Computed values

r2SCAN + T-matrix and Boltzmann transport predicts that a substitutional In impurity at the C site in 4H-silicon carbide (polytype 4H, site C_h, q = -1, N_def = 1E20 cm^-3, carrier scattering excluded) (remark: this method missed its lab check on dopants that give free carriers; the defect's scattering is probably a little low) has a mean defect-induced phonon scattering rate at 2 THz of 2.3 ns⁻¹, a mean defect-induced phonon scattering rate at 3 THz of 49 ns⁻¹, a mean defect-induced phonon scattering rate at 4 THz of 650 ns⁻¹, a mean defect-induced phonon scattering rate at 6 THz of 58 ns⁻¹, a mean defect-induced phonon scattering rate at 8 THz of 150 ns⁻¹ and a mean defect-induced phonon scattering rate at 12 THz of 140 ns⁻¹.

r2SCAN + T-matrix and Boltzmann transport gives a substitutional Sb impurity at the As site in GaAs (gallium arsenide) (neutral, defect concentration 1 × 10²⁰ cm⁻³) (remark: this method missed its lab check) a mean defect-induced phonon scattering rate at 0.5 THz of 0.0064 ns⁻¹, a mean defect-induced phonon scattering rate at 1 THz of 0.14 ns⁻¹, a mean defect-induced phonon scattering rate at 1.5 THz of 1.7 ns⁻¹, a mean defect-induced phonon scattering rate at 2 THz of 23 ns⁻¹, a mean defect-induced phonon scattering rate at 3 THz of 15 ns⁻¹ and a mean defect-induced phonon scattering rate at 4 THz of 2.1 ns⁻¹.

r2SCAN + T-matrix and Boltzmann transport gives La on C's site in C (Fd-3m) (charge -1, no free-carrier scattering, 1e20 defects/cm³) (remark: this method missed its lab check on dopants that give free carriers) a mean defect-induced phonon scattering rate at 4 THz of 780 ns⁻¹, a mean defect-induced phonon scattering rate at 6 THz of 66 ns⁻¹, a mean defect-induced phonon scattering rate at 8 THz of 45 ns⁻¹, a mean defect-induced phonon scattering rate at 12 THz of 75 ns⁻¹, a mean defect-induced phonon scattering rate at 16 THz of 150 ns⁻¹ and a mean defect-induced phonon scattering rate at 24 THz of 170 ns⁻¹.